Simulation summary

Q: What does LAK on r²SCAN geometries give for an O atom (bonded to 2 In and 1 Zn at 1.92 to 2.07 Å) in InGaZnO4 with an amorphous structure (pristine structure from quench run 8) (remark: such values missed their lab check; a learned potential made the glass)?
A: The ¹⁷O QCC (C_Q) is 4.73 MHz.